DFT results

Within r2SCAN, the (110) surface of Ag4SbSe4 (C2/m) (14.7 Å film) (remark: doubtful: it includes the strain energy of another functional's geometry) is found to have a γ_surf of 0.2 J m⁻².
Within PBEsol, a (001)-oriented AgCoY₄ surface (C2/c) (t_film = 11.6 Å) is found to have a γ_surf of 1.3 J m⁻².
a (110)-oriented AlWTi₂ surface (P4/mmm) (t_film = 6.8 Å) was studied in PET-MAD-S 1.6 (machine-learned potential), where its γ_surf equals 2.4 J m⁻².
Within HSE06, a (001)-oriented Pd₄Te surface (P4̄2₁c) (t_film = 8.6 Å) (remark: doubtful: it includes the strain energy of another functional's geometry) is found to have a γ_surf of 1.2 J m⁻².
a (100)-oriented Cs₂GeI₄ surface (I4/mmm) (t_film = 14.5 Å) was studied in r2SCAN, where its γ_surf equals 0.1 J m⁻².
a (010)-oriented CrV₃ surface (Immm) (t_film = 4.1 Å) was studied in r2SCAN, where its γ_surf equals 2.9 J m⁻².
The (010) surface of RhNiCu2 (C2/m) (5.1 Å film) was studied in PBEsol, where its γ_surf equals 2.4 J m⁻².
a (112̄0)-oriented ordered AlP₀.₂₅As₀.₂₅Sb₀.₅ surface (P3m1) (t_film = 8.3 Å) was studied in r2SCAN+SOC (remark: doubtful: it includes the strain energy of another functional's geometry), where its γ_surf equals 0.6 J m⁻².
Within r2SCAN+SOC, a (101)-oriented In₃Sc₂La surface (P4/mmm) (t_film = 10.3 Å) is found to have a γ_surf of 1.1 J m⁻².
a (010)-oriented Mo₂V surface (Cmcm) (t_film = 19.5 Å) was studied in PBEsol, where its γ_surf equals 3.2 J m⁻².
Within HSE06, a (100)-oriented ordered Ga₀.₂Al₀.₈As surface (I4̄m2) (t_film = 8.0 Å) is found to have a γ_surf of 0.8 J m⁻².
The (10-10) surface of BaSr (P-3m1) (7.4 Å film) was studied in PET-OMAD-S (machine-learned potential), where its γ_surf equals 0.3 J m⁻².